Computed values

clean (100)-oriented TiN surface, (cyclopentadienyl)tris(dimethylamido)zirconium adsorbed on a full inhibitor layer of butanethiol (bound by BuSH → C4H9S* + ½ H2; 5.6 per nm²), less one molecule per cell,, 1.78 nm² surface unit cell; transition-state theory on r2SCAN+rVV10 (remark: not checked against measurements; its electronic state is in doubt; the reference layer relaxed to a lower form; with estimated vibrations); log10 k_des (k_des in s⁻¹) for desorption of the intact molecule at 150 °C 12.7
pristine Ru(0001), bis(ethylcyclopentadienyl)ruthenium adsorbed on a full inhibitor layer of phenylphosphonic acid (bound by PhPO3H2 → PC6H6O3* + ½ H2; 1.9 per nm²), 1.57 nm² periodic slab, gas held at 10 Pa; transition-state theory on rev-vdW-DF2//r2SCAN+rVV10 (remark: not checked against measurements; with estimated vibrations); lg θ_eq for molecular adsorption at 250 °C, with no reactions considered -5.2
pristine Cu(111), reaction [C6H6N]* + Ru(dmpd)2 → dmpd* + [C6H6N]Ru(dmpd) (Ru(dmpd)2 = bis(2,4-dimethylpentadienyl)ruthenium) at a full inhibitor layer of aniline (bound by aniline → C6H6N* + ½ H2; 5.4 per nm²), 1.48 nm² periodic slab, gas held at 10 Pa; transition-state theory on rev-vdW-DF2//r2SCAN+rVV10 (remark: not checked against measurements; a surface atom is drawn up, over an unknown barrier; an inhibitor lifts off the surface, over an unknown barrier; from a constrained structure, not a true saddle; the final products' energy is unknown; with estimated vibrations); log10 of the net turnover frequency in s⁻¹ at 150 °C, neglecting competing reactions -33.8; log10 of the net turnover frequency in s⁻¹ at 250 °C, neglecting competing reactions -27.5; log10 of the net turnover frequency in s⁻¹ at 350 °C, neglecting competing reactions -23.2
bare NiSi(010) slab cut from the Pnma cell with b as its shortest edge, reaction Hf(NMe2)4 → Hf(NMe2)3* + NMe2* (Hf(NMe2)4 = tetrakis(dimethylamido)hafnium) at a full inhibitor layer of butanethiol (bound by BuSH → C4H9S* + H*; 4.4 per nm²), less one molecule per cell,, 1.13 nm² surface unit cell; r2SCAN+rVV10 (remark: not checked against measurements; crowded by its periodic images; from a constrained structure, not a true saddle; the reference layer relaxed to a lower form; the slab has a lower form); activation energy from the adsorbed state 3.68 eV
amorphous Si3N4 with 4.3 NH2 and 4.3 NH per nm², bis(ethylcyclopentadienyl)ruthenium adsorbed on a full inhibitor layer of pinacolborane (bound by HBpin + H* → BC6H12O2* + H2; 1.7 per nm²), 1.16 nm² cell; HSE06-D3(BJ)//r2SCAN+rVV10 (remark: not checked against measurements; one patch of a glass that a learned potential made; the slab has a lower form); non-dissociative adsorption energy (negative if bound) -0.78 eV
bare c-TaN(100) (distorted), reaction Hf(NEtMe)4 → C12H31HfN4* + H* (by C-H scission, with the H going to the surface's N; Hf(NEtMe)4 = tetrakis(ethylmethylamido)hafnium), 1.54 nm² surface unit cell; r2SCAN+rVV10 (remark: a structure isn't fully relaxed; the ideal slab's distortion is peculiar to this cell); d_TS(H–N) of the bond formed in the reaction 1.34 Å; d_TS(C–H) of the bond cleaved in the reaction 1.45 Å; lower limit on the imaginary-mode wavenumber at the TS 1509 1/cm
amorphous SiO2 with 4.1 OH per nm², HfCl4 adsorbed on a full inhibitor layer of benzoic acid (bound by PhCOOH + OH* → C7H5O2* + H2O; 3.4 per nm²), less one molecule per cell,, 1.45 nm² cell; ωB97M-V//r2SCAN+rVV10 (remark: not checked against measurements; one patch of a glass that a learned potential made; the slab has a lower form); non-dissociative adsorption energy (negative if bound) -1.69 eV
Si(100)-(2×1), with one OH and one H on each dimer, and every OH on the same side of the row versus methylated amorphous SiO2 (a model of SiOCH), with 2.8 Si-CH3 and 1.4 OH per nm², initial uptake of tricarbonyl(2,3-dimethylbutadiene)ruthenium with no inhibitor, precursor at 10 Pa; transition-state theory on rev-vdW-DF2//r2SCAN+rVV10 (no better than guessing on published processes) (remark: this method missed its lab check on sticking probabilities; first steps on ideal surfaces, not a film's selectivity; one patch of a glass that a learned potential made; the limits are for a further step that takes 1 s or no time; the slab may have a lower form; this approach missed its lab check on selectivity; uptake on SiOCH may be too low); lower limit of log10 of the uptake rate on hydroxylated Si over that on SiOCH (150 °C) -2.8; lower limit of log10 of the uptake rate on hydroxylated Si over that on SiOCH (250 °C) -3.6; lower limit of log10 of the uptake rate on hydroxylated Si over that on SiOCH (350 °C) -2.7; upper limit of log10 of the uptake rate on hydroxylated Si over that on SiOCH (150 °C) -0.8; upper limit of log10 of the uptake rate on hydroxylated Si over that on SiOCH (250 °C) 1.7; upper limit of log10 of the uptake rate on hydroxylated Si over that on SiOCH (350 °C) 1.9
pristine W(110), Hf(NO3)4 adsorbed on a full inhibitor layer of aniline (bound by aniline → C6H6N* + ½ H2; 2.7 per nm²), 1.48 nm² surface unit cell; r2SCAN+rVV10 (remark: the adsorbed precursor is ionized, so this holds only at about one per cell); minimum interatomic distance between O of the adsorbed molecule and H of the inhibitor layer 2.20 Å; precursor Hf height above the top non-hydrogen atom of the undisturbed layer 1.3 Å; net charge of the adsorbed molecule by Bader charge analysis -0.59 e
Mo(110), with half a layer of O in threefold hollows (2×1), HfCl4 adsorbed on a full inhibitor layer of butanethiol (bound by BuSH → C4H9S* + ½ H2; 5.0 per nm²), less one molecule per cell,, 1.82 nm² cell; transition-state theory on optB88-vdW//r2SCAN+rVV10 (remark: not checked against measurements; the reference layer relaxed to a lower form; with estimated vibrations); log10 k_des (k_des in s⁻¹) for desorption of the intact molecule at 150 °C 10.9; log10 k_des (k_des in s⁻¹) for desorption of the intact molecule at 250 °C 12.0; log10 k_des (k_des in s⁻¹) for desorption of the intact molecule at 350 °C 12.7
amorphous MoO3, OH coverage 4.1 nm⁻² (native MoOx model), reaction [C2H3O2]* + Hf(NMe2)4 → NMe2* + [C2H3O2]Hf(NMe2)3* (Hf(NMe2)4 = tetrakis(dimethylamido)hafnium) at a full inhibitor layer of acetic acid (bound by AcOH + OH* → C2H3O2* + H2O; 4.1 per nm²), less one molecule per cell,, 1.46 nm² periodic slab, gas held at 10 Pa; transition-state theory on r2SCAN+rVV10 (remark: not checked against measurements; from a constrained structure, not a true saddle; its electronic state is in doubt; one patch of a glass that a learned potential made; the reference layer relaxed to a lower form; with estimated vibrations); log10 of the prefactor of the reaction from the adsorbed state in s⁻¹ at 250 °C 13.1
Si0.5Ge0.5(100), with OH on each dimer's Si and H on its Ge, on alternate sides of the row, tricarbonyl(trimethylenemethane)ruthenium adsorbed on a full inhibitor layer of (dimethylamino)trimethylsilane (bound by SiMe3(NMe2) + H* → SiC3H9* + C2H7N; 3.3 per nm²), less one molecule per cell,, 1.22 nm² cell; HSE06-D3(BJ)//r2SCAN+rVV10 (remark: not checked against measurements; one random arrangement of the alloy); non-dissociative adsorption energy (negative if bound) -0.59 eV
a-Ta2O5 (4.7 OH/nm²) after the reaction O-H* + Mo(NtBu)2(NMe2)2 → O-Mo(NtBu)2(NMe2)* + HNMe2, H2 adsorbed, 1.27 nm² surface unit cell; transition-state theory on HSE06-D3(BJ)//r2SCAN+rVV10 (remark: not checked against measurements; one patch of a glass that a learned potential made; the reference surface relaxed to a lower form; the slab has a lower form); log10 k_des (k_des in s⁻¹) for desorption of the intact molecule at 150 °C 12.9; log10 k_des (k_des in s⁻¹) for desorption of the intact molecule at 250 °C 12.9; log10 k_des (k_des in s⁻¹) for desorption of the intact molecule at 350 °C 12.9; log10 k_des (k_des in s⁻¹) for desorption of the intact molecule at 450 °C 12.8
amorphous WO3 slab with a surface OH density of 4.1 per nm², modeling the native oxide on tungsten, MoO2Cl2 adsorbed on a full inhibitor layer of trimethoxy(propyl)silane (bound by Si(nPr)(OMe)3 + H* → SiC5H13O2* + CH4O; 2.0 per nm²), less one molecule per cell,, 1.46 nm² surface unit cell; r2SCAN+rVV10 (remark: not checked against measurements; one patch of a glass that a learned potential made); non-dissociative adsorption energy (negative if bound) -0.90 eV
bare Si0.5Ge0.5(100), with buckled dimers (p(2×2)) versus amorphous SiO2 with 4.1 OH per nm², initial uptake of Si3H8 with no inhibitor, at 10 Pa precursor; transition-state theory on rev-vdW-DF2//r2SCAN+rVV10 (no better than guessing on published processes) (remark: this method missed its lab check on sticking probabilities; first steps on ideal surfaces, not a film's selectivity; one patch of a glass that a learned potential made; the limits are for a further step that takes 1 s or no time; the slab has a lower form; this approach missed its lab check on selectivity); low end of the range for log10 of the rate of uptake on bare SiGe normalised to that on SiO2 at 500 °C 6.3; low end of the range for log10 of the rate of uptake on bare SiGe normalised to that on SiO2 at 600 °C 4.3; upper limit of log10(uptake rate on bare SiGe / uptake rate on SiO2) at 500 °C 7.9; upper limit of log10(uptake rate on bare SiGe / uptake rate on SiO2) at 600 °C 7.0
pristine Rh(111), (dimethylamino)trimethylsilane adsorbed, 0.99 nm² periodic slab, gas held at 10 Pa; transition-state theory on optB88-vdW//r2SCAN+rVV10 (remark: not checked against measurements; its electronic state is in doubt; r2SCAN+rVV10's magnetism here may be an artefact); lg θ_eq for molecular adsorption at 250 °C, with no reactions considered -2.8
Si(100)-2×1:H, with a single H on every dimer atom, bis(cyclopentadienyl)nickel adsorbed, 1.18 nm² surface unit cell; r2SCAN+rVV10 (remark: not checked against measurements); non-dissociative adsorption energy (negative if bound) -0.49 eV
clean (001) surface of C54-TiSi2, reaction MoO2Cl2 → MoOCl2* + O* at a full inhibitor layer of ethanol (bound by EtOH → C2H5O* + H*; 5.1 per nm²), 1.57 nm² periodic slab, gas held at 10 Pa; transition-state theory on rev-vdW-DF2//r2SCAN+rVV10 (remark: not checked against measurements; from a constrained structure, not a true saddle; the inhibitors move aside, over an unknown barrier; the product can fall back, so it assumes a further step that takes 1 s; the slab has a lower form; the top may be a constrained point on the way into the layer; with estimated vibrations); log10 of the net turnover frequency in s⁻¹ at 250 °C, neglecting competing reactions -2.0
Cu2O(100) with 5.6 bridging OH per nm² (a model of copper's native oxide), carrying the product of O-H* + RuCpEt(CO)2 → O-RuEt(CO)2* + CpH, H2 adsorbed, 1.43 nm² surface unit cell; rev-vdW-DF2//r2SCAN+rVV10 (remark: not checked against measurements; the precursor's own reaction is doubtful); non-dissociative adsorption energy (negative if bound) -0.06 eV
Ge(100)-2×1:H, with a single H on every dimer atom, MoF6 adsorbed, 1.28 nm² surface unit cell; rev-vdW-DF2//r2SCAN+rVV10 (remark: not checked against measurements; an electron probably moves on adsorption); non-dissociative adsorption energy (negative if bound) -0.64 eV
amorphous HfO2 with 6.7 OH per square nanometre, following O-H* + WF6 → O-WF5* + HF, H2 adsorbed, 1.19 nm² surface unit cell; transition-state theory on r2SCAN+rVV10 (remark: not checked against measurements; one patch of a glass that a learned potential made; the precursor's own reaction is doubtful); log10 k_des (k_des in s⁻¹) for desorption of the intact molecule at 450 °C 13.2
bare Pt(111), H2O adsorbed on a full inhibitor layer of ethanol (bound by EtOH → C2H5O* + ½ H2; 4.2 per nm²), 1.67 nm² cell; transition-state theory on rev-vdW-DF2//r2SCAN+rVV10 (remark: r2SCAN+rVV10 missed its lab check on layers' densities and losses); Arrhenius E_des for intact molecular desorption at 250 °C 0.53 eV; log10 k_des (k_des in s⁻¹) for desorption of the intact molecule at 150 °C 9.8; log10 k_des (k_des in s⁻¹) for desorption of the intact molecule at 250 °C 11.1; log10 k_des (k_des in s⁻¹) for desorption of the intact molecule at 350 °C 11.9; log10 k_des (k_des in s⁻¹) for desorption of the intact molecule at 450 °C 12.5
bare WC(0001), W-terminated, reaction HfCl4 → HfCl3* + Cl* at a full inhibitor layer of aniline (bound by aniline → C6H6N* + ½ H2; 3.4 per nm²), less one molecule per cell,, 0.88 nm² surface unit cell; r2SCAN+rVV10 (remark: not checked against measurements; from a constrained structure, not a true saddle; the layer has a lower form); transition-state energy relative to the separated reactants -2.41 eV
amorphous Si2N2O with 1.7 NH2, 3.4 OH and 3.4 NH per nm², reaction N-H* + Ru(PhEt)(Et-chd) → N-Ru(PhEt)(Et-chd·H)* (Ru(PhEt)(Et-chd) = (1-ethyl-1,4-cyclohexadiene)(ethylbenzene)ruthenium), 1.18 nm² cell, gas at 10 Pa; transition-state theory on r2SCAN+rVV10 (remark: this method missed its lab check on sticking probabilities; a lower path may exist; its edge-sharing tetrahedra may be unusually reactive; one patch of a glass that a learned potential made; the slab has a lower form; with estimated vibrations); log10 of the prefactor of the reaction from the adsorbed state in s⁻¹ at 250 °C 12.1; log10(k/s⁻¹) from the adsorbed state at 250 °C -4.6